## Lu4Cu6S9 [C2/m]
PBE results
cell volume per atom: 19.0 Å³ per atom

## monoclinic LuYO3 [Cm]
r²SCAN results
cell volume per atom: 13.3 Å³ per atom

## orthorhombic K3Fe2Te4F [Imm2]
r2SCAN+rVV10 results
highest magnetic moment on any atom: 3.41 μ_B
magnetisation μ0M: 0.00 T
energetic preference for ferromagnetism over the lowest-lying alternative ordering: -370 meV per magnetic atom

## cubic RbPdCl3 [Pm-3m]
r2SCAN+rVV10 results
mass density: 4.13 g/cm^3
energy relative to competing phases: -28 meV/atom
cohesive energy per atom: 3.25 eV atom⁻¹

## monoclinic NiF3 [C2/c], transition: Curie
r2SCAN+U fit to orders, Monte Carlo results
Curie temperature from exchange parameters fitted to energies of magnetic configurations: 189 K

## orthorhombic K4Ta6O17 [Cmmm]
r²SCAN results
magnetic moment: 0.00 μ_B/atom

## trigonal EuMg2N2 [P-3m1]
r²SCAN results
cell volume per atom: 13.9 Å³ per atom

## hexagonal Ni3Tl2S2 [P6_3mc]
r²SCAN results
mass density: 7.53 g/cm^3
energy relative to competing phases: 88 meV/atom
cohesive energy per atom: 3.69 eV atom⁻¹
DOS at the Fermi level: 0.34 per eV per atom

## triclinic B4H4S6 [P1]
r2SCAN+D4 results
ΔEf: -0.25 eV atom⁻¹

## rhombohedral NiSiF6 [R-3]
r2SCAN+U results
magnetic moment: 0.25 μ_B/atom

## K3As [P63/mmc]
DD-RSH-CAM with spin-orbit coupling results
calculated bandgap energy: 1.07 eV

## Mn3Co3As2S [P-62m]
PBE results
cell volume per atom: 12.2 Å³ per atom